[GGA-PBE] Ba2GdTaO6 in I4/m: net spin moment = 0.70 μ_B/atom
[r2SCAN+rVV10] tetragonal TlCuBr2 in I-42d: net spin moment = 0.00 μ_B/atom
[r2SCAN+D4] monoclinic HP2O2F3 in P21: net spin moment = 0.00 μ_B/atom
[r2SCAN+U] La2FeO5 in Cmc21 (remark: the magnetic order is undecided): net spin moment = 0.50 μ_B/atom
[HSE06] monoclinic La2AsO2 in C2/m: net spin moment = 0.00 μ_B/atom
[r²SCAN] Co4Pd3Pt in R-3m: net spin moment = 1.12 μ_B/atom
[r2SCAN+rVV10] trigonal BaSc2ZrTe6 in P312: net spin moment = 0.00 μ_B/atom
[r2SCAN+rVV10] rhombohedral Tl2AgGaF6 in R-3: net spin moment = 0.00 μ_B/atom
[r²SCAN] monoclinic AgGaSiTe4 in Pc: net spin moment = 0.00 μ_B/atom
[GGA-PBE] trigonal HfSeS in P3m1: net spin moment = 0.00 μ_B/atom
[r2SCAN+rVV10] CsRbK2Pt2 in P-3m1: net spin moment = 0.00 μ_B/atom
[r2SCAN+U] rhombohedral FeRhO3 in R3c: net spin moment = 0.00 μ_B/atom